Simulation summary

crystal  symmetry  case  experimental value  functional  remark  result
HfNbSi2O7  C2  -  -  CHGNet 0.3.0 (machine-learned potential)  doubtful: it relaxed to a cell whose proportions differ from the given one's by over 8%  minimum optical phonon frequency ω_min at the Γ point (imaginary modes negative) 84.17 cm^-1
Ga₅IrTa₃  P6̄2m  -  -  GGA-PBEsol  -  minimum optical phonon frequency ω_min at the Γ point (imaginary modes negative) 71.33 cm^-1
Al₂Ca₂Se₅  P3̄m1  +1.5% biaxial strain in (0001), no Poisson relaxation  -  HSE06+D3  -  minimum optical phonon frequency ω_min at the Γ point (imaginary modes negative) 35.31 cm^-1
Ca₄PSbO  I4mm  -  -  SevenNet-0 (machine-learned potential)  -  minimum optical phonon frequency ω_min at the Γ point (imaginary modes negative) 58.50 cm^-1
ZnCdSn2P3As  P1  -  -  MACE-MPA-0 (machine-learned potential)  -  minimum optical phonon frequency ω_min at the Γ point (imaginary modes negative) 58.95 cm^-1
AlAg₃  Cmmm  fixed Zn₃Al cell  -  GGA-PBEsol  -  minimum optical phonon frequency ω_min at the Γ point (imaginary modes negative) 53.63 cm^-1; electron-phonon coupling parameter 0.246; electronic MFP λe (T = 300 K) 21.42 nm
InLaTe  P4/nmm  -  -  PET-OMat-S (machine-learned potential)  -  minimum optical phonon frequency ω_min at the Γ point (imaginary modes negative) 38.32 cm^-1
IrV₄  C2/m  -  -  GGA-PBEsol  -  minimum optical phonon frequency ω_min at the Γ point (imaginary modes negative) 141.5 cm^-1
Li₂AuHf  F4̄3m  fixed HfAuZn₂ cell  -  r²SCAN  -  minimum optical phonon frequency ω_min at the Γ point (imaginary modes negative) 119.5 cm^-1
RbMgSb  P4/nmm  at 1.5 GPa  -  GGA-PBEsol  -  minimum optical phonon frequency ω_min at the Γ point (imaginary modes negative) 65.24 cm^-1
CuYBaS₃  Cmcm  shear strain of +3.38% between the [001] and [010] directions  -  r²SCAN  -  minimum optical phonon frequency ω_min at the Γ point (imaginary modes negative) 64.32 cm^-1; mean electronic dielectric constant ε∞ 6.025; static refractive index n(0) averaged over directions 2.455
TaRuIrAl  Pmmm  -  -  SevenNet-l3i5 (machine-learned potential)  -  minimum optical phonon frequency ω_min at the Γ point (imaginary modes negative) 67.11 cm^-1
AlNiRuMn  F4̄3m  ε_[001] = +0.75%, uniaxial  -  GGA-PBEsol  -  minimum optical phonon frequency ω_min at the Γ point (imaginary modes negative) 202.9 cm^-1
Au₂Cu₂Mo  P3̄m1  -  -  HSE  -  minimum optical phonon frequency ω_min at the Γ point (imaginary modes negative) 30.49 cm^-1
Ga₃InNAs₃  Pm  (010) biaxial strain, ε = +3%  -  SevenNet-0 (machine-learned potential)  -  minimum optical phonon frequency ω_min at the Γ point (imaginary modes negative) 48.78 cm^-1
FrRbK2OBr2  I4mm  on the lattice of FrRbK2OI2  -  GGA-PBEsol  -  minimum optical phonon frequency ω_min at the Γ point (imaginary modes negative) 29.11 cm^-1
SnAlAuS₄  I4̄  -  -  SevenNet-l3i5 (machine-learned potential)  -  minimum optical phonon frequency ω_min at the Γ point (imaginary modes negative) -28.64 cm^-1
La₄S₂TeSeH₄  C2/m  (001) biaxial strain, ε = +0.8%  -  GGA-PBEsol  -  minimum optical phonon frequency ω_min at the Γ point (imaginary modes negative) 81.58 cm^-1; mean electronic dielectric constant ε∞ 8.507; static refractive index n(0) averaged over directions 2.917
diamond (C)  -  (110) biaxial strain, ε = +2.4%  unstrained C (diamond, Fd-3m): thermal conductivity = 2000 W/(m K) (293 K)  GGA-PBEsol  -  minimum optical phonon frequency ω_min at the Γ point (imaginary modes negative) 1220 cm^-1; isotropic average of the lattice thermal conductivity tensor at 300 K 1869 W/(m K); average κL at 300 K (isotopically pure) 2616 W/(m K)
PtS  P4₂/mmc  ε_[100] = -1.5%, uniaxial  -  HSE  -  minimum optical phonon frequency ω_min at the Γ point (imaginary modes negative) 112.5 cm^-1
PdKNaC₂  P3m1  -  -  MACE-MPA-0 (machine-learned potential)  -  minimum optical phonon frequency ω_min at the Γ point (imaginary modes negative) 64.89 cm^-1
rhombohedral BiAlO3  R3c  -  -  GGA-PBEsol  -  minimum optical phonon frequency ω_min at the Γ point (imaginary modes negative) 81.43 cm^-1; mean electronic dielectric constant ε∞ 6.206; static refractive index n(0) averaged over directions 2.491; optical birefringence (extraordinary minus ordinary) -0.062
Al₃PSb₂  I4̄m2  (110) biaxial strain, ε = -1%  -  r²SCAN  -  minimum optical phonon frequency ω_min at the Γ point (imaginary modes negative) 66.37 cm^-1; isotropic average of the lattice thermal conductivity tensor at 300 K 32.30 W/(m K); lattice contribution to the thermal conductivity normal to the c axis at 300 K 36.08 W/(m K); average κL at 300 K (isotopically pure) 33.07 W/(m K)
ZrSSe  P2₁/m  (100) biaxial strain, ε = -1.5%  -  optPBE-vdW  -  minimum optical phonon frequency ω_min at the Γ point (imaginary modes negative) 65.89 cm^-1
AgAu4Sn  F-43m  -  -  GGA-PBEsol  -  minimum optical phonon frequency ω_min at the Γ point (imaginary modes negative) -54.62 cm^-1
Pt₂Ga₃  P3̄m1  -  -  HSE  -  minimum optical phonon frequency ω_min at the Γ point (imaginary modes negative) 84.21 cm^-1
HgZn₂AsI₃  Pm  (010) biaxial strain, ε = +1.6%  -  PET-OMAD-S (machine-learned potential)  -  minimum optical phonon frequency ω_min at the Γ point (imaginary modes negative) 27.17 cm^-1
AuLaBaO₄  I4mm  -  -  r²SCAN  -  minimum optical phonon frequency ω_min at the Γ point (imaginary modes negative) -65.56 cm^-1
L12 AuPd3  Pm-3m  -  -  HSE  -  minimum optical phonon frequency ω_min at the Γ point (imaginary modes negative) 121.8 cm^-1
TaYAs  I4/mmm  -  -  PET-OMAD-S (machine-learned potential)  -  minimum optical phonon frequency ω_min at the Γ point (imaginary modes negative) 111.7 cm^-1
VMnInCl₆  P312  -  -  GGA-PBEsol  -  minimum optical phonon frequency ω_min at the Γ point (imaginary modes negative) 46.95 cm^-1
MgBaB₂O₅  C2  (100) biaxial strain, ε = -1%  -  HSE12s  -  minimum optical phonon frequency ω_min at the Γ point (imaginary modes negative) 113.3 cm^-1